Calculated properties

- Ca2PtPd3Si4 [C222], Ge substituting for Si (site 3 of 3), 1 in 12: r2SCAN lattice constant a 5.845 Å, lattice constant b 5.886 Å, lattice constant c 10.17 Å, mean distance from the doped site to its 5 nearest neighbours 2.549 Å, change in volume per atom 0.641 %
- ZrSe2Br2 [C2/m], S substituting for Br, 1 in 12: HSE06+D3 lattice constant a 6.763 Å, lattice constant b 12.50 Å, lattice constant c 7.186 Å, mean distance from the doped site to its 2 nearest neighbours 2.471 Å, change in volume per atom -0.194 %
- Gd2Cl3 [C2/m]: PBEsol lattice constant a 15.08 Å, lattice constant b 3.884 Å, lattice constant c 10.18 Å
- CrIrPt2 [P4/mmm]: r2SCAN lattice constant a 3.854 Å, lattice constant c 3.882 Å
- ordered WSi1.5Ge0.5 [Amm2]: r2SCAN lattice constant a 4.585 Å, lattice constant b 4.585 Å, lattice constant c 7.896 Å, density 10.50 g/cm³, mean distance to the nearest neighbour 2.604 Å, shortest distance between two atoms 2.576 Å
- beta-WP2, Se substitutional on P (4-fold site), 1 in 24: r2SCAN lattice constant a 3.188 Å, lattice constant b 11.21 Å, lattice constant c 5.002 Å, mean distance from the doped site to its nearest neighbour 2.268 Å, change in volume per atom 0.698 %
- wurtz-kesterite Ag2FeSiS4: r2SCAN lattice constant a 6.436 Å, lattice constant b 6.608 Å, lattice constant c 10.09 Å
- Ti2Pt2SSe7 [P3m1]: r2SCAN+D3(BJ) lattice constant a 3.624 Å, lattice constant c 22.66 Å